{"compound": "an isolated pair of neutral H and Sr atoms", "system": "lowest electronic state found, relative to the separate atoms", "method": "scalar-relativistic PBE0", "remark": "not checked against measurements", "interatomic potential energy U(r) at r = 0.05 Å [eV]": 7320.5, "interatomic potential energy U(r) at r = 0.07 Å [eV]": 4588.4, "interatomic potential energy U(r) at r = 0.1 Å [eV]": 2695.4, "interatomic potential energy U(r) at r = 0.125 Å [eV]": 1879.2, "interatomic potential energy U(r) at r = 0.15 Å [eV]": 1367.5, "interatomic potential energy U(r) at r = 0.2 Å [eV]": 790.4}
{"compound": "clean (110) surface of RuAl", "system": "surface Al atom (bonded to 6 Ru and 3 Al, and to F of the adsorbate; level with the adsorbate-free surface's top heavy atom) beside reacted MoF6 (split into F5Mo (on Al and Ru) and F (on Al and Ru)), coverage 1.00 × 10¹⁴ cm⁻²", "method": "PBEsol ΔSCF on r2SCAN+rVV10 geometries", "remark": "its lab check passed, but had no case like this; its calibration, in a metal, may not carry over; other products may be lower", "Al 2p3/2 binding energy (referenced to the Fermi level, calibrated to one measured line) [eV]": 72.30}